Simulation summary

compound	space group	system	theory	on-site force constant (stiffest axis, with all other atoms held) [eV/Å²]	on-site force constant (middle axis, with all other atoms held) [eV/Å²]	on-site force constant (softest axis, with all other atoms held) [eV/Å²]
zincblende AlAs	No. 216	Be at the Al position complexed with a missing As atom, charge -1, Cs symmetry, atom: the defect's Be, with 3 As as neighbours	DFT-r2SCAN	9.28	9.17	2.82
4H-SiC	P63mc	Mg on Si's site next to Si on C's site, 4H polytype, charge -1, C3v symmetry, atom: the defect's Mg, with 4 C and 4 Si as neighbours	DFT-r2SCAN	17.8	17.7	13.0